DFT results

- free-standing ZrO2 slab (parent phase: tetragonal P42/nmc, orientation: (100), cation layers: 8), indices referred to a 3.6 × 3.6 × 5.2 Å cell, 3 O adsorbed as peroxide per 37 Å² surface cell on each side: r2SCAN+rVV10 (remark: not checked against measurements; it may have no barrier to the lower form; only metastable) cation layer 1 effective coordination number (layers numbered from the higher-vacuum-level side) 6.7, cation layer 2 effective coordination number (layers numbered from the higher-vacuum-level side) 7.1, cation layer 3 effective coordination number (layers numbered from the higher-vacuum-level side) 6.8, cation layer 4 effective coordination number (layers numbered from the higher-vacuum-level side) 6.9, cation layer 5 effective coordination number (layers numbered from the higher-vacuum-level side) 6.7, cation layer 6 effective coordination number (layers numbered from the higher-vacuum-level side) 7.3
- reaction Si2Cl6* → 2 SiCl3* on Co/Si-terminated CoSi(100) precovered with 2.6 Me-amd per nm², 1.56 nm² cell, Me-amd: N,N'-dimethylacetamidinate: optB88-vdW//rev-vdW-DF2 (remark: the same calculation in rev-vdW-DF2 missed its lab check on clean surfaces' barriers; the barrier may be too high, as the path starts above the reactants' lowest state; the barrier may be too low, as DFT didn't follow the whole path) barrier height from the adsorbed reactant to the transition state 1.28 eV, ETS relative to the gas-phase reactant -0.22 eV